DFT results

## Pd atom at the [12̄10]-axis symmetric tilt grain boundary on the (101̄2) plane of hcp Ru, 0.69 nm² per solute atom
DFT (r2SCAN) results
remark: only its sign was checked against measurements
Rice-Wang change in work of separation per solute atom, solute left in its as-cleaved position (negative if embrittling): -0.20 eV
W_sep(segregated) − W_sep(clean), as-cleaved solute position: -0.05 J m⁻²

## B at the Σ9 (114)[1-10] symmetric tilt grain boundary in bcc Mo, one solute atom per 0.84 nm²
DFT (r2SCAN) results
remark: only its sign was checked against measurements
change in ideal work of separation per segregant atom, Rice-Wang thermodynamic model, segregant at its most favourable site on either fracture surface (negative if embrittling): 0.45 eV
segregation-induced change in ideal work of fracture per unit area, solute at its most stable site on either fracture surface: 0.09 J m⁻²

## Al solute at the Σ5(310)[001] STGB in fcc Rh, 0.91 nm² per solute atom
DFT-PBEsol results
remark: only its sign in r2SCAN was checked against measurements
Rice-Wang change in work of separation per solute atom, solute left in its as-cleaved position (negative if embrittling): 0.07 eV

## P solute atom at the Σ3 (112) symmetric tilt grain boundary about [11̄0] in fcc Ir, 0.72 nm² per solute atom
DFT-PBEsol results
remark: only its sign in r2SCAN was checked against measurements
change in ideal work of separation per segregant atom, Rice-Wang thermodynamic model, segregant at its most favourable site on either fracture surface (negative if embrittling): -2.57 eV

## Nb segregant at the Ta-terminated Mo(110)/WC-type TaN(0001) coincidence interface, one solute atom per 1.05 nm², with TaN strained 1.4% and -0.7% to fit a 15:14 surface-cell match at 0.4° rotation
DFT (r2SCAN) results
remark: this method missed its lab check; an idealized interface, with no sites tried inside the TaN; the host has moments that may be an artifact
Rice-Wang embrittlement energy per solute atom, signed negative for embrittlers and positive for cohesion enhancers, solute ending up on the Mo fracture surface: -0.24 eV
ΔW_sep per unit area, solute staying with the Mo slab on separation: -0.04 J m⁻²

## scandium solute at the Σ11[11̄0](113) symmetrical tilt grain boundary in face-centered cubic copper, 0.85 nm² per solute atom
RPBE results
remark: only its sign in r2SCAN was checked against measurements
change in ideal work of separation per segregant atom, Rice-Wang thermodynamic model, segregant at its most favourable site on either fracture surface (negative if embrittling): 0.10 eV

## interstitial N at the coincidence interface of B20 CoSi(001) with N-terminated TiN(111), one solute atom per 1.15 nm², matched at 6:15 surface cells, rotated by 0°, TiN strained by 1.5% and -2.4%
DFT-PBEsol results
remark: the same calculation in r2SCAN missed its lab check; an idealized interface, with no sites tried inside the TiN; the interface was relaxed in a higher electronic state
Δ(2γ_int) per solute atom in the Rice-Wang model, solute on the CoSi fracture surface (negative = embrittling): -0.02 eV

## S substituting for Ni at the Σ5 (210)[001] symmetric tilt grain boundary in CsCl-type NiAl, one solute atom per 0.73 nm²
DFT-PBEsol results
remark: not checked against measurements
change in ideal work of separation per segregant atom, Rice-Wang thermodynamic model, segregant at its most favourable site on either fracture surface (negative if embrittling): -2.90 eV